Calculated properties

Compound & Symmetry & Theory & Mean atomic volume [Å^3/atom] \\
\hline
Pb3Si3Ge2 & Pmm2 & r²SCAN & 27.8 \\